Calculated properties

Formula  Space group  Case  Theory  Volume [Å³/atom]
In₅GaSe₆  Cm, no. 8  -  PET-OMAD-S+D3(BJ) (machine-learned potential)  26.6
ScNbRuIn  P4mm  -  PET-OMat-S (machine-learned potential)  19.0
CuAl₆  C2/m, no. 12  -  SCAN+rVV10  15.2
PtCuPTe₂  Cmc2₁, no. 36  -  MACE-MPA-0 (machine-learned potential)  22.0
Heusler MnCo₂Ge  -  -  r²SCAN  11.5
HfSnO₄  Pmn2₁, no. 31  +1% uniaxial strain along [001]  GGA-PBEsol  12.4
Zr₂MnIr₂ZnAl₂  Fmm2, no. 42  -  MACE-MPA-0 (machine-learned potential)  15.8
Ru4Rh3  I4/mmm  -  GGA-PBEsol  13.4